Calculated properties

When wurtzite-type ZnS with cadmium substituted on 33.3% of the cation sites (unstressed, disorder represented by a single Zn₃₂Cd₁₆S₄₈ quasirandom cell) is calculated with r2SCAN+rVV10, the mean atomic charge of Zn from Bader analysis is 0.97 e, the mean atomic charge of Cd from Bader analysis is 0.93 e and the mean atomic charge of S from Bader analysis is -0.96 e.